Calculations on Bi4SeS3Cl4 (space group Pm, no. 6) with r²SCAN+D3(BJ) yield an average electron effective mass of 0.63 m_e.
With PBEsol, we obtain for the (100) surface of HfTi4C5 (space group I4/m) (10.3 Å film) an E_vac − E_F of 4.17 eV.
Calculations on a Co-on-Pt substitution (Co_{Pt}) in Y2PtSi3 (space group P6/mmm, no. 191) (1 out of 4) with PBEsol yield a density of states within about 0.4 eV of the Fermi energy of 0.373 states/eV per atom.
With PBEsol, we obtain for the RuZn4(110) surface (space group I4/m, no. 87) (thickness t = 4.4 Å) a surface energy of 1.29 J/m².